First-principles data

Crystal; Space group; Theory; Calculated widest gap near the Fermi level [eV]; Calculated gap between filled and empty levels [eV]
TiGe3O8; Pmmm; DFT-HSE06; 3.138; 3.138